DFT results

Within r2SCAN, TiOsIrIn [F-43m] (remark: without LO-TO splitting) is found to have a highest-frequency Γ mode without LO–TO splitting of 224 1/cm.
Within SevenNet-l3i5 (machine-learned potential), NiVF6 [R-3] (on the lattice of NiWF6) (remark: without LO-TO splitting) is found to have a highest-frequency Γ mode without LO–TO splitting of 619 1/cm.
Within PBEsol, VFeCoGe [F-43m] (remark: without LO-TO splitting) is found to have a highest-frequency Γ mode without LO–TO splitting of 248 1/cm.
Within SevenNet-l3i5 (machine-learned potential), HfV2C2 [R-3m] (remark: without LO-TO splitting) is found to have a highest-frequency Γ mode without LO–TO splitting of 609 1/cm.